[r2SCAN+rVV10] a-Si₃N₄ with 4.3 NH₂/nm² and 4.3 NH/nm², reaction APTES → SiC9H23NO3* (in which the surface's N-Si bond parts; APTES = (3-aminopropyl)triethoxysilane), lateral cell area: 1.16 nm² (remark: one patch of a glass that a learned potential made; the slab has a lower form): dTS(N–Si) of the bond formed in the reaction = 2.30 Å, dTS(N–Si) of the bond cleaved in the reaction = 2.45 Å, lower bound on the imaginary frequency of the transition state = 192 1/cm, zero-point energy difference between the transition state and the separated reactants = 0.04 eV
[r2SCAN+rVV10] 4H-polytype SiC, (0001) surface with bilayer steps, remaining dangling bonds terminated by H, reaction NH3(g) → NH2* + H* (dissociative adsorption; NH2 goes to the Si atom and H to the C atom) at an atom of a step's edge and a top atom bonded to it (bare C and bare Si), 2.62 nm² slab cell: d(N–Si) at the TS (bond formed) = 1.84 Å, d(H–C) at the TS (bond formed) = 1.59 Å, TS bond length of the N–H bond that is cleaved = 1.28 Å, lower bound on the imaginary frequency of the transition state = 1454 1/cm
[r2SCAN+rVV10] otherwise H-covered Si(001)-2×1, reaction NH3(g) → NH2* + H* (dissociative adsorption) at the two atoms of one dimer (bare Si and bare Si), 2.36 nm² cell: d(N–Si) at the TS (bond formed) = 1.85 Å, d(H–Si) at the TS (bond formed) = 1.83 Å, TS bond length of the N–H bond that is cleaved = 1.41 Å, lower bound on the imaginary frequency of the transition state = 1387 1/cm